{"compound": "interstitial H in amorphous InGaZnO4 (cooled at 3 K/ps)", "system": "168-atom sample no. 6, Fermi level at the conduction band minimum, against ½H2", "method": "HISS", "remark": "a learned potential made the glass; the activation energy is too high, to judge by measurements", "E_f + Em (lowest formation energy, long-range migration barrier), q = +1 [eV]": 0.66}